Simulation summary

## zinc blende SiGe, Hᵢ–Oᵢ center, an ordered alloy, net spin 0 μB at charge +1 and 1 μB at charge 0, in a metastable form at charge 0
DFT-r2SCAN results
remark: one charge is never the lowest (negative U); one charge would lose its carrier to a band; depends on the cell's size; this method missed its lab check
transition level ε(1+/0) measured from the VBM: 0.79 eV
transition level ε(1+/0) measured down from the CBM: -0.01 eV

## β-Si₃N₄ (P6₃/m), P_Si–V_N center, on the N site with 3 Si neighbours at a mean 1.74 Å, net spin 1 μB at charge -1 and 0 μB at charge -2
DFT-HSE06 results
remark: one charge is never the lowest (negative U); other motions may carry the capture; the carrier changes its orbital on the way; such barriers missed their lab check, and real ones can be far lower
nonradiative hole capture barrier in the Marcus approximation, charge state -2 before capture: 1.53 eV

## the reaction CH3CH2I* → C2H5* + I* on Mo(110) precovered with 2.3 (Cp) per nm², 1.75 nm² cell
RPBE//rev-vdW-DF2 results
reaction barrier measured from the adsorbed reactant: 0.45 eV
reverse activation energy relative to the separately adsorbed products: 1.87 eV

## rearranged form of amorphous Al2O3 with F, recoil ejection of AlF from the surface, kick along the outward normal to the group AlF as a whole with ligands that it shared with its neighbours, which has 4 Al-O, 1 Al-F and 1 F-Al bonds to the surface and whose Al lies 2.99 Å below the highest atom, 1.11 nm² cell at 0 K, one trajectory after a recoil of 21.05 eV, the departing fragment being the kicked atoms with any ligands that hung on them, less any that have broken away
r²SCAN molecular dynamics results
remark: a learned potential made the glass
M_frag (atomic spheres) at 55.93 fs: 0.19 Bohr magnetons
M_frag (atomic spheres) at 77.75 fs: 0.11 Bohr magnetons
M_frag (atomic spheres) at 95.45 fs: 0.21 Bohr magnetons
M_frag (atomic spheres) at 113.92 fs: 0.26 Bohr magnetons

## Cu(110) (clean surface), ordered monolayer of the carboxylic acid C19H38O2 (R-COOH → RCOO* + ½ H2, R = octadecyl), 4.46 molecules per nm², 2 per cell
optB88-vdW on rev-vdW-DF2 geometries results
remark: not checked against measurements; noisy by about 0.05 eV
substrate work function before coating: 4.74 eV

## O dangling bond (backed by one Si) near the interface of amorphous SiO₂ on monolayer MoS₂, 0.5 Å into the amorphous SiO2 from interface 1
HISS results
remark: one site in one model; includes a wider rearrangement of the stack; the same calculation in HSE06 missed its lab check
thermodynamic charge transition level ε(+1/-1) relative to the valence band maximum of monolayer MoS₂: 1.09 eV

## reaction Co(acac)2* → Co(acac)* + acac* on Si-terminated CoSi2(111) precovered with 6.1 Co per nm², 1.49 nm² cell, acac: acetylacetonate
harmonic transition-state theory on rev-vdW-DF2 results
remark: this method missed its lab check on clean surfaces' barriers; the barrier may be too high, as the path starts above the reactants' lowest state; may be too fast, as any rise to the separated fragments isn't counted
log10 k_f(200 °C) in s⁻¹: 5.2
log10 k_f(300 °C) in s⁻¹: 6.8
log10 k_f(400 °C) in s⁻¹: 7.9
log10 γ at 300 °C, γ = reaction probability per gas-surface collision: 0.0

## interstitial H near the interface of amorphous HfO2 on monolayer WSe2, 5.6 Å into the amorphous HfO2 from interface 2, bonded to 1 O at charge +1, bonded to 3 Hf at charge -1
HSE06+D3(BJ) results
remark: one site in one model
M_tot (spin) for charge state +1: 0.00 Bohr magnetons
d(H–O), shortest bond of the H atom, q = +1: 0.968 Å
IAO charge of the H atom, charge state +1: 0.35 e

## fragmentation of adsorbed Si₃H₈ into adsorbed SiH₃SiH₂SiH₂ and one hydrogen adatom on the Si-terminated (112) face of tetragonal WSi₂ with silicon predeposited at an areal density of 14.5 atoms/nm², 1.24 nm² cell
RPBE//rev-vdW-DF2 results
remark: the barrier may be far too high, as the path may not begin at the reactant's lowest pose; the search may have missed a lower arrangement of the layer
apparent activation energy relative to the gas-phase reactant: 0.73 eV
change in apparent activation energy relative to the clean surface, both measured from the gas phase: 0.03 eV

## otherwise hydrogen-terminated Si(001) 2x1 surface, reaction Si4H10(g) → Si2H5* + Si2H5* (dissociative adsorption) at neighbouring atoms of two dimers in one row (bare Si and bare Si), 2.36 nm² cell
r²SCAN+rVV10 results
Si-Si distance at the transition state (a bond that the reaction forms, shorter of two): 2.79 Å
Si-Si distance at the transition state (a bond that the reaction forms, longer of two): 3.19 Å
transition-state interatomic distance of the Si–Si bond broken in the reaction: 2.36 Å
lower bound on the imaginary frequency of the transition state: 92 1/cm

## otherwise hydrogen-terminated diamond(110), reaction H(g) + SiH3* → SiH2* + H2(g) (abstraction by a radical) at a surface C atom, a neighbouring C bears H, 1.07 nm² cell
r²SCAN+rVV10 results
zero-point vibrational energy (ZPVE) correction to the adsorption energy of the reactant before it reacts: 0.02 eV
zero-point vibrational contribution to the energy of reaction, from isolated reactants to isolated products: 0.01 eV

## homogeneous gas-phase protolytic reaction between IrCl(CO)₃ and H₂O₂ producing Ir(OOH)(CO)₃ and HCl
r²SCAN-D4//ωB97X-D3(BJ) results
remark: the same calculation in ωB97M-V missed its lab check on transition metals' reaction enthalpies
Δ_rH(298 K): 56.8 kJ/mol